At the HSE06 ΔSCF on r²SCAN geometries level, an O atom (neighbours Ga at 1.80 Å (which has 4 O), Zn at 1.94 Å (4 O), Zn at 1.99 Å (4 O)) in amorphous In-Ga-Zn-O (In:Ga:Zn = 1:3:6) (melt-quench model no. 7, without defects) (remark: not checked against measurements; a learned potential made the glass) shows a core-level O 1s binding-energy shift (relative to its element's mean in the defect-free film) of -0.40 eV.
At the LAK ΔSCF on r²SCAN geometries level, an O atom (neighbours Ga at 1.75 Å (which has 3 O), Ga at 1.81 Å (4 O); 2.66 Å from the defect) at an O vacancy (charge +2; the missing O was bonded to 3 Ga; nearest metals Ga at 2.4 Å, Ga at 2.5 Å, Ga at 2.7 Å, Ga at 3.1 Å and Ga at 3.7 Å) in glassy Ga2O3 (remark: not checked against measurements; a learned potential made the glass; includes a lasting rearrangement of the glass; without the cell's charged background, about 0.2 eV higher per unit of positive charge) shows a core-level O 1s binding-energy shift (relative to its element's mean in the defect-free film) of -0.60 eV.
At the r²SCAN ΔSCF level, an O atom (of a hydroxyl; neighbours Ga at 1.88 Å (which has 3 O), Ga at 1.96 Å (5 O); H at 0.987 Å; 0.99 Å from the defect) at interstitial H (charge -1; as a hydroxyl; nearest metals Zn at 2.4 Å, Ga at 2.5 Å, Ga at 2.5 Å, Ga at 2.6 Å and Zn at 3.3 Å) in amorphous In-Ga-Zn-O (In:Ga:Zn = 2:1:3) (remark: a learned potential made the glass; metals trap two of the electrons, and in HSE06 such forms are almost never as stable as charge +1; includes a lasting rearrangement of the glass; without the cell's charged background, about 0.2 eV higher per unit of positive charge) shows a core-level O 1s binding-energy shift (relative to its element's mean in the defect-free film) of 0.71 eV.
According to PBEsol ΔSCF on HSE06 geometries, an O atom (bonded to 3 Si at 1.78 to 1.82 Å; 4.5 Å from the defect's centre; 5.6 Å into the amorphous SiO2 from the interface) at an O vacancy (charge +2; 4.3 Å into the amorphous SiO2 from the interface) in a stack of GaN(1-100)–SiO2 interface structure (remark: atoms' shifts narrowly missed their lab check; one small model of the interface; not converged with the cell's size) has a core-level O 1s binding-energy shift (relative to the mean line inside the amorphous SiO2 without the defect) of 2.75 eV and an initial-state part of the O 1s shift (relative to the mean line inside the amorphous SiO2 without the defect) of 3.35 eV.
At the r²SCAN ΔSCF level, an O atom (of a hydroxyl; neighbours Zn at 1.96 Å (which has 4 O), In at 2.30 Å (6 O), In at 2.30 Å (5 O); H at 0.975 Å; 0.98 Å from the defect) at interstitial H (charge +1; as a hydroxyl; nearest metals In at 2.6 Å, Zn at 2.6 Å, In at 2.7 Å, In at 2.7 Å and In at 3.0 Å) in amorphous In-Zn oxide (In:Zn = 2:1) (remark: a learned potential made the glass; includes a lasting rearrangement of the glass; without the cell's charged background, about 0.2 eV higher per unit of positive charge) shows a core-level O 1s binding-energy shift (relative to its element's mean in the defect-free film) of 1.89 eV.
According to HSE06 ΔSCF on r²SCAN geometries, an O atom (of a hydroxyl; neighbours Zn at 2.02 Å (which has 4 O), Zn at 2.06 Å (4 O), In at 2.20 Å (5 O); H at 0.990 Å; 0.99 Å from the defect) at interstitial H (charge +1; as a hydroxyl; nearest metals Zn at 2.4 Å, Zn at 2.4 Å, Zn at 2.6 Å, Zn at 2.6 Å and In at 2.6 Å) in non-crystalline In-Zn oxide of metal composition In:Zn = 1:3 (remark: a learned potential made the glass; without the cell's charged background, about 0.2 eV higher per unit of positive charge) has a core-level O 1s binding-energy shift (relative to its element's mean in the defect-free film) of 1.91 eV.
At the r²SCAN ΔSCF level, an O atom (neighbours Ga at 2.08 Å (which has 4 O), In at 2.09 Å (5 O), In at 2.14 Å (5 O), In at 2.50 Å (6 O); 2.47 Å from the defect) at an O vacancy (charge +2; the missing O was bonded to 1 In, 1 Ga and 1 Zn; nearest metals Ga at 2.2 Å, In at 2.5 Å, Zn at 2.6 Å, In at 3.1 Å and Ga at 3.5 Å) in amorphous In-Ga-Zn-O (In:Ga:Zn = 3:2:1) (remark: not checked against measurements; a learned potential made the glass; without the cell's charged background, about 0.2 eV higher per unit of positive charge) shows a core-level O 1s binding-energy shift (relative to its element's mean in the defect-free film) of 0.71 eV.
According to HSE06 ΔSCF on r²SCAN geometries, an O atom (of a hydroxyl; neighbours Ga at 1.93 Å (which has 5 O), Ga at 2.09 Å (4 O); H at 0.973 Å; 0.97 Å from the defect) at interstitial H (charge -1; as a hydroxyl; nearest metals Ga at 2.4 Å, Ga at 2.5 Å, Ga at 2.6 Å, Ga at 2.8 Å and Zn at 3.0 Å) in non-crystalline Ga-Zn oxide of metal composition Ga:Zn = 2:1 (remark: a learned potential made the glass; metals trap two of the electrons; includes a lasting rearrangement of the glass; without the cell's charged background, about 0.2 eV higher per unit of positive charge) has a core-level O 1s binding-energy shift (relative to its element's mean in the defect-free film) of 0.35 eV.